First-principles data

* ScCo4Zn (#216), +4.5% uniaxial strain along [111]: DFT (r2SCAN) (remark: without LO-TO splitting) highest phonon wavenumber at q = 0 (without LO–TO splitting) 353 1/cm
* ordered Mo0.75W0.25O3 (#6): PET-OMAD-S (machine-learned potential) maximum zone-centre vibrational frequency of the computational cell 1004 1/cm